Computed values

With r²SCAN+rVV10, we obtain for layered hexagonal GaN doped with 50 cat% Y, held flat (stress-free, one quasi-random Ga24Y24N48 cell) (remark: not checked against measurements) a ΔE relative to wurtzite of 143.2 meV per formula unit.